Simulation summary

r2SCAN gives the Cl interstitial in titanium(III) nitride (space group Fm-3m, #225) (another low site, Cl takes a site of N and pushes that atom out, Cl next to 6 Ti and 10 N, host N displaced off the lattice sites, 0.13 Å from the nearest ideal N site) a Bader charge of Cl of -0.87 e and a Bader volume of Cl of 15.5 Å³.

r2SCAN on r2SCAN+rVV10 geometries gives a Cl atom (in ClHf; bonded to Hf) of the adsorbed product of the step O-H* + (O)2HfCl2* → (O)3HfCl* + HCl (earlier: HfCl4 binds at O-H and loses Cl as HCl, then the grafted group loses Cl as HCl to another O-H) on hydroxylated α-Al2O3(0001) (15.3 bridging OH/nm²) (coverage 0.73 per nm²) (remark: the product may have lower forms) a Bader charge of Cl (ground state) of -0.71 e, a Bader charge of Cl (with the core hole, counting its charge) of 0.08 e and an adsorbate's gain of Bader electrons with the core hole (which overstates the charge transfer) of 0.27.

r2SCAN on r2SCAN+rVV10 geometries gives a Cl atom (bonded to Mo; one of 2 alike) of intact adsorbed MoOCl4 on hydroxylated m-HfO2(-111) slab with 2.3 singly coordinated and 2.3 bridge-bonded OH groups per nm² of surface (coverage 0.76 per nm²) (remark: partly dissociated, with a bond stretched by over 18%; a bond of the surface opens) a Bader charge of Cl (ground state) of -0.46 e and a range of the initial-state Cl 2p3/2 shifts over the like atoms (highest less lowest) of 0.25 eV.

r2SCAN on r2SCAN+rVV10 geometries gives a Cl atom (bonded to Ge of the surface) of reacted ClF3 (split into Cl (on Ge) and 3 × F (on Ge)) on pristine p(2×2)-reconstructed Ge(100) with buckled dimers (coverage 0.78 per nm²) (remark: other products may be lower) a Bader charge of Cl (ground state) of -0.53 e, a Bader charge of Cl (with the core hole, counting its charge) of 0.10 e and an adsorbate's gain of Bader electrons with the core hole (which overstates the charge transfer) of 0.35.